Calculated properties

Calculations on the reaction Ru(EtCp)(dmpd)* → Ru(dmpd)* + (EtCp)* on Ru(0001) precovered with 5.0 H per nm² (1.59 nm² cell, dmpd: 2,4-dimethylpentadienyl) with harmonic transition-state theory on rev-vdW-DF2 (remark: this method missed its lab check on clean surfaces' barriers; the search may have missed a lower arrangement of the layer; DFT didn't follow the whole path; the saddle is mainly another motion than the bond's breaking; may be too fast, as any rise to the separated fragments isn't counted) yield a log10 of the forward rate constant in s⁻¹ (200 °C) of 2.9, a log10 of the forward rate constant in s⁻¹ (300 °C) of 4.7 and a log10 of the forward rate constant in s⁻¹ (400 °C) of 6.0.